Calculated properties

Task: estimate the MEAM (force field) result for Y in Im-3m (at 6 GPa).
Answer: H − H<sub>hcp</sub> 126.8 meV/atom

Task: estimate the rSCAN result for copper (Cu) in No. 139 (9 GPa) (remark: doubtful: it includes the strain energy of another functional's geometry).
Answer: H − H<sub>hcp</sub> 27.71 meV/atom